According to r²SCAN, substitutional Cu–V_Ni pair diffusion along the Σ3 (112)[11̄0] symmetric tilt grain boundary in CsCl-type NiAl (remark: not checked against measurements; may depend on the cell's width) has a defect formation energy at the boundary minus that of the same defect in bulk NiAl of -0.16 eV.